Calculated properties

crystal & symmetry & system & functional & density of states within about 0.2 eV of the Fermi level [states/eV per atom] \\
\hline
Zn$_4$Ru$_2$Y$_3$ & No. 12 & - & optB88-vdW & 0.592 \\
TiNbPd8 & P4/m & at 2 GPa & HISS & 0.590 \\